{"compound": "Hf2ZrSe3Te3", "space_group": "P3m1, trigonal", "method": "r2SCAN+rVV10", "cell volume per atom [Å³ per atom]": 28}